{"compound": "L1₂-ordered Pt3Ag", "system": "Rh-for-Ag substitution (Rh_Ag), on 1 of 8 sublattice sites", "method": "HSEsol", "DOS near EF (about ±0.4 eV) [states/eV per atom]": 0.691}
{"compound": "Hf2Ni12Si7", "space_group": "P-3", "system": "Ge substituting for Si (6-fold site), 1 in 14", "method": "HISS", "DOS near EF (about ±0.4 eV) [states/eV per atom]": 0.329}
{"compound": "YTi2Co2", "space_group": "I4/mmm", "system": "Fe substituting for Co, 1 in 10", "method": "DFT (PBEsol)", "DOS near EF (about ±0.4 eV) [states/eV per atom]": 0.871}
{"compound": "La2Zn2Al3", "space_group": "No. 11", "system": "neutral Zn vacancy defect (Vac_Zn), cell size N_atoms = 28", "method": "hybrid DFT (HSE06)", "DOS near EF (about ±0.4 eV) [states/eV per atom]": 0.525}
{"compound": "Rh4NiSi2", "space_group": "R-3m", "system": "neutral Si-on-Ni antisite, 28-atom cell", "method": "HSE12s", "remark": "doubtful: the cells may be in different spin or electronic states, so their differences needn't come from the stated change", "DOS near EF (about ±0.4 eV) [states/eV per atom]": 0.333}
{"compound": "V2Pt9Au", "space_group": "P4/mmm", "method": "r2SCAN+rVV10", "DOS near EF (about ±0.4 eV) [states/eV per atom]": 0.887, "electron spin polarization in an energy window around EF [%]": 29.48, "largest local spin magnetic moment μ_spin [Bohr magnetons]": 1.357}
{"compound": "TiMo2", "space_group": "No. 139", "system": "Zr-for-Ti substitution (Zr_Ti), on 1 of 9 sublattice sites", "method": "N12", "DOS near EF (about ±0.4 eV) [states/eV per atom]": 0.889}
{"compound": "FeIr6Ga5", "space_group": "C2/m", "system": "Ge substituting for Ga (site 3 of 3), 1 in 10", "method": "r2SCAN+rVV10", "DOS near EF (about ±0.4 eV) [states/eV per atom]": 0.544, "electron spin polarization in an energy window around EF [%]": -18.65, "net spin magnetisation per cell [Bohr magnetons]": 8.541, "largest local spin magnetic moment μ_spin [Bohr magnetons]": 3.357}
{"compound": "SnGe", "space_group": "No. 8", "method": "PBEsol+D3(BJ)", "DOS near EF (about ±0.4 eV) [states/eV per atom]": 0.109}
{"compound": "Rh5PtAl6", "space_group": "Cmmm", "system": "neutral Al vacancy (next to 6 Al, 1 Pt and 7 Rh), 36-atom cell", "method": "SG4", "DOS near EF (about ±0.4 eV) [states/eV per atom]": 0.283}
{"compound": "V12Ga3Sn", "space_group": "No. 47", "system": "neutral vanadium-on-Ga antisite (site 2 of 2), cell size N_atoms = 32", "method": "r2SCAN+SOC", "DOS near EF (about ±0.4 eV) [states/eV per atom]": 1.211}
{"compound": "L12 VPt3", "method": "DFT (r2SCAN)", "DOS near EF (about ±0.4 eV) [states/eV per atom]": 0.888, "electron spin polarization in an energy window around EF [%]": 59.64, "largest local spin magnetic moment μ_spin [Bohr magnetons]": 1.691, "experiment": "VPt3 (phase not stated): ordered moment 1 μB (for V, 1.7 K, atomically ordered)"}
{"compound": "CaNi2Cu4", "space_group": "No. 139", "system": "Al-for-Ni substitution (Al_Ni), on 1 of 8 sublattice sites", "method": "WC", "DOS near EF (about ±0.4 eV) [states/eV per atom]": 0.550}
{"compound": "Sn5Ge9Si2", "space_group": "No. 8", "system": "neutral Sn vacancy defect (Vac_Sn) (site 2 of 5), cell size N_atoms = 48", "method": "DFT-LDA", "DOS near EF (about ±0.4 eV) [states/eV per atom]": 0.173}
{"compound": "A15 Nb3Ge", "system": "Au-for-Nb substitution (Au_Nb), on 1 of 24 sublattice sites", "method": "OFR2", "DOS near EF (about ±0.4 eV) [states/eV per atom]": 0.875}
{"compound": "NbW2SnS8", "space_group": "No. 156", "system": "neutral W vacancy defect (Vac_W) (site 2 of 2), cell size N_atoms = 36", "method": "mBEEF", "DOS near EF (about ±0.4 eV) [states/eV per atom]": 0.247}
{"compound": "YSc2RhAl3Si2", "space_group": "No. 38", "system": "neutral Si vacancy defect (Vac_Si), cell size N_atoms = 36", "method": "HLE17", "DOS near EF (about ±0.4 eV) [states/eV per atom]": 0.434}
{"compound": "Ti7Co6", "space_group": "No. 166", "method": "HISS", "DOS near EF (about ±0.4 eV) [states/eV per atom]": 0.667}
{"compound": "TiNbCSn", "space_group": "P-6m2", "system": "Ga substituting for Sn (next to 6 Nb and 6 Sn), 1 in 8", "method": "BEEF-vdW", "DOS near EF (about ±0.4 eV) [states/eV per atom]": 0.526}
{"compound": "FeRhCo2", "space_group": "No. 119", "method": "DFT (r2SCAN)", "DOS near EF (about ±0.4 eV) [states/eV per atom]": 0.766, "electron spin polarization in an energy window around EF [%]": -59.48, "largest local spin magnetic moment μ_spin [Bohr magnetons]": 3.088}
{"compound": "HfTaB4", "space_group": "P6/mmm", "system": "V substituting for Hf, 1 in 4", "method": "LDA+SOC", "DOS near EF (about ±0.4 eV) [states/eV per atom]": 0.306, "net spin magnetisation per cell [Bohr magnetons]": 0.004, "largest local spin magnetic moment μ_spin [Bohr magnetons]": 0.003}
{"compound": "Ti2Ag", "space_group": "No. 139", "system": "Au-for-Ti substitution (Au_Ti), on 1 of 18 sublattice sites", "method": "r2SCAN+SOC", "DOS near EF (about ±0.4 eV) [states/eV per atom]": 0.768}
{"compound": "HfTa3C2", "space_group": "No. 164", "system": "Zr-for-Hf substitution (Zr_Hf), on 1 of 6 sublattice sites", "method": "DFT (r2SCAN)", "DOS near EF (about ±0.4 eV) [states/eV per atom]": 0.463}
{"compound": "L12 TaCo3", "system": "W-for-Ta substitution (W_Ta), on 1 of 8 sublattice sites", "method": "r2SCAN+SOC", "DOS near EF (about ±0.4 eV) [states/eV per atom]": 0.784}